Simulation summary

We ran DD-RSH-CAM on yttrium replacing magnesium in cubic MgZn7Se8 in F-43m, cubic (atomically ordered alloy) and found that its distance between Y and its nearest neighbor Se in the +1 charge state is 2.67 Å and its displacement of Y from the lattice site in charge state +1 is 0.04 Å.